substrate-free TiO2 film (tetragonal rutile, P42/mnm) with (100) orientation and 10 layers of cations, clean surface by r²SCAN+rVV10 (remark: not checked against measurements) -> mean bond length of O bound to 2 cations (at the face with the lower vacuum level) 1.84 Å, mean Bader charge of O bound to 2 cations (at the face with the lower vacuum level) -1.06 e, mean bond length of O bound to 3 cations (at the face with the lower vacuum level) 1.99 Å, mean Bader charge of O bound to 3 cations (at the face with the lower vacuum level) -1.20 e
free-standing (001) slab of monoclinic (P21/c) Hf0.5Zr0.5O2 with 6 cation layers, alternating Hf and Zr planes, 1 O adsorbed as peroxide on each surface per 27 Å² cell by r²SCAN+rVV10 (remark: not checked against measurements) -> mean bond length of O bound to 2 cations (at the face with the lower vacuum level) 2.03 Å, mean Bader charge of O bound to 2 cations (at the face with the lower vacuum level) -1.25 e, mean bond length of O bound to 3 cations (at the face with the lower vacuum level) 2.05 Å, mean Bader charge of O bound to 3 cations (at the face with the lower vacuum level) -1.27 e, mean bond length of O bound to 4 cations (at the face with the lower vacuum level) 2.24 Å, mean Bader charge of O bound to 4 cations (at the face with the lower vacuum level) -1.36 e
free-standing (001) slab of monoclinic (P21/c) ZrO2 with 4 cation layers, double-sided H2O adsorption, 2 per side per 27 Å² cell by r²SCAN+rVV10 (remark: not checked against measurements) -> mean bond length of O bound to 2 cations (at the surface) 2.04 Å, mean Bader charge of O bound to 2 cations (at the surface) -1.28 e, mean bond length of O bound to 3 cations (at the surface) 2.11 Å, mean Bader charge of O bound to 3 cations (at the surface) -1.31 e, mean bond length of O bound to 4 cations (at the surface) 2.22 Å, mean Bader charge of O bound to 4 cations (at the surface) -1.35 e
a free-standing (101) film of 8 cation layers cut from polar orthorhombic (Pca21) HfO2, polar axis c, with 1 × (O²⁻ added on the positive face and O²⁻ taken off on the negative face) per 36 Å² cell by r²SCAN+rVV10 (remark: not checked against measurements) -> mean bond length of O bound to 2 cations (at the polarization's negative face) 2.05 Å, mean Bader charge of O bound to 2 cations (at the polarization's negative face) -1.33 e, mean bond length of O bound to 3 cations (at the polarization's negative face) 2.12 Å, mean Bader charge of O bound to 3 cations (at the polarization's negative face) -1.31 e
free-standing α-PbO2-type (Pbcn) GeO2(110) slab with 4 cation layers, Miller indices referred to a 4.3 × 5.3 × 4.8 Å cell, clean surface by r²SCAN+rVV10 (remark: not checked against measurements) -> mean bond length of O bound to 2 cations (at the surface) 1.81 Å, mean Bader charge of O bound to 2 cations (at the surface) -1.20 e, mean bond length of O bound to 3 cations (at the surface) 1.89 Å, mean Bader charge of O bound to 3 cations (at the surface) -1.27 e
freestanding Al2O3 thin film with (010) surfaces and 3 cation layers derived from the bulk θ structure (C2/m), Miller indices referred to a 11.8 × 2.9 × 5.6 Å cell, clean surface by r²SCAN+rVV10 (remark: not checked against measurements; the film left that phase as it relaxed, and what it became depends on the search) -> mean bond length of O bound to 2 cations (at the surface) 1.71 Å, mean Bader charge of O bound to 2 cations (at the surface) -1.63 e, mean bond length of O bound to 3 cations (at the surface) 1.85 Å, mean Bader charge of O bound to 3 cations (at the surface) -1.68 e
substrate-free SnO2 film (tetragonal rutile, P42/mnm) with (110) orientation and 4 layers of cations, clean surface by r²SCAN+rVV10 (remark: not checked against measurements) -> mean bond length of O bound to 2 cations (at the surface) 1.98 Å, mean Bader charge of O bound to 2 cations (at the surface) -1.20 e, mean bond length of O bound to 3 cations (at the surface) 2.07 Å, mean Bader charge of O bound to 3 cations (at the surface) -1.26 e